According to ωB97X-D3(BJ), the transition state of the gas-phase protolysis Ir(Me-amd)(CO)2 + HCl → IrCl(CO)2 + HMe-amd (singlet path; HMe-amd: N,N'-dimethylacetamidine, Me-amd: N,N'-dimethylacetamidinate) has a r_Ir–N (breaking bond) of 2.09 Å, a Mayer bond order of the breaking Ir–N bond of 0.90, a r_H–Cl (breaking bond) of 1.75 Å, a Mayer bond order of the breaking H–Cl bond of 0.43, a d(Ir–Cl) of the forming bond of 3.15 Å and a Mayer bond order between the bond-forming Ir and Cl atoms of 0.20.